* As$_2$B$_3$InP$_2$ (Amm2), neutral P antisite on the As site, 72-atom cell: r2SCAN+D3(BJ)-ATM+SOC DOS within ~0.4 eV of E$_F$ 0.037 states/eV per atom
* Ti5Co3 (P63/mcm), neutral Co vacancy, 32-atom cell: SOGGA DOS within ~0.4 eV of E$_F$ 1.238 states/eV per atom
* SrCuGaN (P4/nmm), neutral Sr vacancy, 32-atom cell: PBEsol DOS within ~0.4 eV of E$_F$ 0.243 states/eV per atom
* IrGaO4 (I41md), neutral Ir vacancy, 24-atom cell: MS-PBEl DOS within ~0.4 eV of E$_F$ 0.526 states/eV per atom
* Al$_5$Nb$_3$ (P4/mmm): rSCAN DOS within ~0.4 eV of E$_F$ 0.405 states/eV per atom
* Ga$_2$Ir$_4$MgNi (P4/mmm): r²SCAN DOS within ~0.4 eV of E$_F$ 0.384 states/eV per atom, DOS spin polarization near E$_F$ -26.31 %, maximum local spin moment 1.137 μB
* AlGaMn$_2$Rh$_2$Ti$_2$ (P-4m2), neutral Ga-site vacancy, 32-atom cell: PBEsol (remark: doubtful: the average over energy may be far from the value at the Fermi level itself, and can even change the other way) DOS within ~0.4 eV of E$_F$ 0.829 states/eV per atom, DOS spin polarization near E$_F$ -34.95 %
* L12 Pd$_3$V: PBEsol DOS within ~0.4 eV of E$_F$ 1.005 states/eV per atom, DOS spin polarization near E$_F$ 75.94 %, maximum local spin moment 1.321 μB
* C54-Si$_2$Ti, substitutional Mg impurity at the Ti site, 6.25% Mg: HSE03 DOS within ~0.4 eV of E$_F$ 0.280 states/eV per atom
* HfZr3Sb2As2 (P3m1), neutral Zr vacancy (site 3 of 3), 32-atom cell: HSE06 DOS within ~0.4 eV of E$_F$ 0.359 states/eV per atom
* C$_8$Hf$_7$Sr (P4/mmm), far pair: rSCAN DOS within ~0.4 eV of E$_F$ 0.273 states/eV per atom
* Pt2PdF9 (P321), neutral Pt vacancy, 36-atom cell: PBEsol (remark: doubtful: a missing or small moment may come from starting with too little spin, or none) DOS within ~0.4 eV of E$_F$ 0.534 states/eV per atom
* IrMo$_3$Ta$_4$ (Pmmm): vdW-DF3-opt1 DOS within ~0.4 eV of E$_F$ 0.560 states/eV per atom
* Mo2Rh3Co3 (P-6m2): HISS DOS within ~0.4 eV of E$_F$ 0.374 states/eV per atom, DOS spin polarization near E$_F$ 11.61 %, maximum local spin moment 2.116 μB
* Cu$_{14}$GaIn (P4/mmm): rMS-RPBEl DOS within ~0.4 eV of E$_F$ 0.298 states/eV per atom
* CuRh$_2$Zr (Fm-3m), neutral Zr antisite on the Cu site, 32-atom cell: SOGGA DOS within ~0.4 eV of E$_F$ 0.491 states/eV per atom
* Al$_5$CoNiRu$_3$ (P4mm), neutral Ru-site vacancy (next to 8 Al, 1 Co and 5 Ru), 40-atom cell: r2SCAN-L DOS within ~0.4 eV of E$_F$ 0.524 states/eV per atom
* AuGaSc (P-6m2), substitutional Cd impurity at the Ga site, 1 in 12: r2SCAN+SOC DOS within ~0.4 eV of E$_F$ 0.436 states/eV per atom
* CNNbTi (P-6m2), substitutional P impurity at the C site (next to 5 Nb), 8.33% P: HISS DOS within ~0.4 eV of E$_F$ 0.381 states/eV per atom
* S$_6$TiV$_5$ (P-31m): vdW-DF2 DOS within ~0.4 eV of E$_F$ 1.049 states/eV per atom
* BaPdAgSb2 (Cmme), Bi substituting for Sb (4-fold site), 1 in 12: HSE06 DOS within ~0.4 eV of E$_F$ 0.326 states/eV per atom
* MoS$_8$Ta$_2$Zr (Pmm2), neutral Mo antisite on the Ta site (site 2 of 2), 24-atom cell: HSE06 DOS within ~0.4 eV of E$_F$ 0.156 states/eV per atom, DOS spin polarization near E$_F$ 32.85 %, total magnetization of the cell 2.018 μB, maximum local spin moment 0.367 μB
* VMo7 (R-3m): HSEsol DOS within ~0.4 eV of E$_F$ 0.412 states/eV per atom
* HfSiW (Pnma): PBEsol DOS within ~0.4 eV of E$_F$ 0.402 states/eV per atom